DFT results

formula; system; theory; remark; spin moment of Tb [μB]; experiment
hexagonal close-packed terbium; -; rev-vdW-DF2; 4f moments left out; 0.00; ordered moment 9.5 μB (hcp, for Tb, neutron diffraction)
fluorite terbium dioxide; explicit 4f valence electrons; r2SCAN; -; 6.40; ordered moment 6.25 μB (for Tb)